Simulation summary

1. film of Fm3̄m Ag(110) on Pnma LaLuO₃(100): r2SCAN+rVV10 with HSE06 band edges (remark: this method failed a lab check: a barrier's change between two metals on one substrate) n-SBH 3.43 eV, p-SBH 3.12 eV
2. Pm-3m ScAl3(111) on Fm-3m CdF2(111): r2SCAN+rVV10 with HSE06 band edges (remark: this method failed a lab check: a barrier's change between two metals on one substrate) n-SBH 0.0806 eV, p-SBH 5.14 eV
3. Fm-3m Th(111) on Fm-3m CaF2(111): r2SCAN+rVV10 with HSE06 band edges (remark: this method failed a lab check: a barrier's change between two metals on one substrate) n-SBH 2.48 eV, p-SBH 7.01 eV
4. monolayer MoSe2 on VN(100): r2SCAN+rVV10 with HSE06 band edges (remark: this method failed a lab check: a barrier's change between two contacts, against spectra) n-SBH 0.348 eV, p-SBH 1.46 eV